Calculated properties

crystal & symmetry & case & method & remark & result \\
\hline
monoclinic hafnium oxide & - & $\mathrm{C_{O}}$-$\mathrm{La_{Hf}}$, on the O site with 4 Hf neighbours at a mean 2.20 Å, net spin 1 μB at charge 0 and 0 μB at charge -1 & r²SCAN + one-dimensional multiphonon theory with HSE06 coupling & the host also self-traps holes; other routes probably dominate; such values missed their lab check badly, and real capture can be far faster & σ$_p$(T = 300 K) for direct multiphonon capture of a hole at a defect of charge -1 1.2e-19 cm² \\
anatase titanium dioxide & I4$_1$/amd, No. 141 & $\mathrm{Va_{Ti}}$, net spin 1 μB at charge -1 and 0 μB at charge -2, in a metastable form at charge -1 & HISS + one-dimensional multiphonon theory with HSE06 coupling & one charge is never the lowest (negative U); such values missed their lab check badly, and real capture can be far faster & direct nonradiative multiphonon electron capture cross section at room temperature, initial charge state -1 9.9e-15 cm² \\